DFT results

Cd₆TeSe₅ (space group P3m1) was studied in r²SCAN+rVV10, where its modulus of rigidity equals 14 GPa and its modulus of elasticity equals 39 GPa.
ordered Mn₄In₀.₅Ga₀.₅ (space group I4/mmm) was studied in DFT (r2SCAN), where its modulus of rigidity equals 52 GPa and its modulus of elasticity equals 128 GPa.